Within DFT (r2SCAN), MnFeAl4 (P4/mmm) is found to have a magnetization M of 0.00 Bohr magnetons per atom.